First-principles data

We ran GGA-PBEsol on trigonal germanium carbide [P3m1, no. 156] and found that its formation enthalpy is 0.8 eV atom⁻¹.
When tetragonal ZnSc2CSn [P4/mmm, no. 123] is calculated with BEEF-vdW, the formation enthalpy is -0.4 eV atom⁻¹.
When tetragonal NiPdPtFe [I-4m2, no. 119] is calculated with GGA-PBEsol, the formation enthalpy is -0.1 eV atom⁻¹.
When tetragonal CuYC [P42/mmc, no. 131] is calculated with DFT-LDA (remark: doubtful: it includes the strain energy of another functional's geometry), the formation enthalpy is -0.2 eV atom⁻¹.